Computed values

Compound  Space group  System  Theory  Remark  Substitution energy [eV]
rock-salt titanium nitride  Fm-3m  point defect Pt_Ti, 1 in 27  PET-OMat-S (machine-learned potential)  -  7.31
In4Au3SnBi  P3m1  point defect Ge_In (site 4 of 4), 1 in 16  r2SCAN+SOC  doubtful: it includes the strain energy of another functional's geometry  0.78
γ-gallium selenide  -  point defect In_Ga (site 2 of 2), 1 in 14  HSE06+D3(BJ)  doubtful: it includes the strain energy of another functional's geometry  0.25
RhPdCuIn  F-43m  point defect Ru_Rh, 1 in 8  HSE06 hybrid DFT  doubtful  1.77